Computed values

According to GGA-PBE, the (110) surface of YAuPb in F-43m (4.8 Å film) (remark: doubtful: it includes the strain energy of another functional's geometry) has a surface energy γ of 1.01 J/m².
At the PET-MAD-S 1.6+D3(BJ) (machine-learned potential) level, the (010) surface plane of HfZrO4 in P2_1/m (d_slab = 3.4 Å) shows a surface energy γ of 1.35 J/m².